PET-MAD-S 1.6 (machine-learned potential) run on SrSnTe2 (space group R-3m) finished: volume = 35.2 Å³ per atom
PBEsol+DMFT run on tetragonal GaMn3, uniaxial ε_[001] = +2%, ε⊥ = 0 finished: calculated band gap = 0.00 eV; vs measured: unstrained GaMn3 (tetragonal DO22, I4/mmm): band gap = 0 eV (a metal, no gap)